Q: What does DFT (r2SCAN) give for N at a symmetric tilt GB (Σ11, GB plane (113), rotation axis [11̄0]) in Mo (bcc) (interstitial, 1.01 solute atoms/nm²)?
A: The shortest N-Mo distance is 2.12 Å, the Bader charge of the N solute is -1.52 e and the expansion normal to the boundary, relative to the clean one is 0.02 Å.